Computed values

At the SevenNet-0 (machine-learned potential) level, MnPtCoNi5 in P4/mmm shows an elastic constant C44 of 90.31 GPa, a Poisson's ratio (Voigt–Reuss–Hill average) of 0.360, a v_L (polycrystal) of 5.243 km s⁻¹, a S-wave velocity of the polycrystalline material of 2.449 km s⁻¹ and a Θ_D (elastic) of 360.8 K. According to r²SCAN+rVV10, PtCo2 in Cmcm has a volume per atom of 12 Å3/atom. At the PBEsol level, Nb2Zn in P4/nmm shows an out-of-plane (c-axis) ρλ product of 16.56 10⁻¹⁶ Ω m². At the r²SCAN+D3(BJ)-ATM level, KRbH2F4 in I422 shows a lowest ω_opt(Γ) (< 0 if imaginary) of 77.71 cm^-1, an orientationally averaged electronic relative permittivity ε_r,∞ of 1.909, a direction-averaged n(0) of 1.382 and a refractive index difference n_e − n_o of -0.018. According to PBEsol, MnFeAl2 in P4/mmm has an a of 2.851 angstrom, a c of 5.914 angstrom, a ρ of 5.691 g/cm³, a mean nearest-neighbour (NN) spacing of 2.469 angstrom and a mean interatomic distance between iron and its 8 nearest neighbouring atoms of 2.436 angstrom. According to PBEsol, Cu2CdSiS2TeSe in P1 (remark: doubtful) has a static k value of 13. According to PBEsol, In2AlP2As in I-4m2 has an elastic constant C13 of 54.00 GPa, an elastic constant C33 of 95.36 GPa, an elastic constant C44 of 43.49 GPa, a Poisson's ratio (Voigt–Reuss–Hill average) of 0.291, an estimated Vickers hardness (empirical correlation) of 5.065 GPa and a v_L (polycrystal) of 5.052 km s⁻¹. According to r²SCAN, Si3C in Imm2 has a volume per atom of 15 Å3/atom. At the r²SCAN level, RbMgTlF4 in I4mm ((001)-plane biaxial strain: -2.4%) shows a perpendicular strain ε_⊥ along the (001) normal of 2.225 %. According to PBEsol, scheelite-type CaWO4 (strained +1.5% in shear between [001] and [110]) has an energy difference ΔE with respect to the unstrained lattice of 0.263 meV per atom and a shearing stress (τ) of 0.440 GPa. At the PET-MAD-S 1.6 (machine-learned potential) level, Hf2CoN in Cmcm (uniaxial strain ∥ [010]: -0.8%) (remark: without LO-TO splitting) shows an ω_max(Γ) of 510 cm^-1. At the HISS level, TiNb3C2 in P3m1 shows a volume per atom of 14 Å3/atom.